r2SCAN+rVV10 run on AsPO4 [Pnma] finished: m_e* along a = 0.83 m_0, effective electron mass in the b direction = 1.1 m_0, electron mass parallel to the c-axis = 4.2 m_0
r2SCAN run on Ca3BCNCl2 [Pnma, No. 62] finished: effective electron mass in the b direction = 0.46 m_0, m_e* along a = 0.80 m_0, electron mass parallel to the c-axis = 1.1 m_0
r2SCAN run on RhAuS2 [C2/c, No. 15] finished: m_e* at 11° from [101] = 0.26 m_0, effective electron mass at 20° to the c direction = 0.29 m_0, effective electron mass in the b direction = 0.60 m_0
r2SCAN+rVV10 run on SrRaPo2 [R-3m, No. 166] finished: electron effective mass in the ab plane = 0.37 m_0, electron mass parallel to the c-axis = 0.36 m_0
r2SCAN run on MnAg4Y3S8 [C2/m, No. 12] finished: effective electron mass in the b direction = 0.24 m_0, effective electron mass at 5° to the c direction = 0.42 m_0, effective mass of electrons at an angle of 5° to the normal of the (100) plane = 1.6 m_0
r2SCAN run on IrRbPoO6 [P312, No. 149] finished: electron effective mass in the ab plane = 1.3 m_0
r2SCAN run on Li2HP3O9 [P1, No. 1] finished: effective electron mass at 3° to the a direction = 0.51 m_0, m_e* at 13° from [01−1] = 0.57 m_0, m_e* at 13° from [011] = 0.73 m_0
r2SCAN+rVV10 run on ordered GaTeBr0.5Cl0.5 [Cm, No. 8] finished: effective electron mass in the b direction = 0.15 m_0, effective electron mass at 17° to the c direction = 0.53 m_0, effective mass of electrons at an angle of 17° to the normal of the (100) plane = 3.4 m_0
r2SCAN+U run on TcNiTlF6 [Imma, No. 74] finished: m_e* along a = 3.5 m_0, effective electron mass in the b direction = 10 m_0, electron mass parallel to the c-axis = 25 m_0
r2SCAN run on Pa2CrCdO8 [I-4, No. 82] finished: electron effective mass in the ab plane = 6.3 m_0, electron mass parallel to the c-axis = 13 m_0
r2SCAN+U run on FeAlO3 [Pnma] finished: effective electron mass in the b direction = 3.4 m_0, electron mass parallel to the c-axis = 35 m_0
r2SCAN+U+rVV10 run on Mn3Rb2Br8 [R-3m, No. 166] finished: electron effective mass in the ab plane = 0.35 m_0, electron mass parallel to the c-axis = 0.37 m_0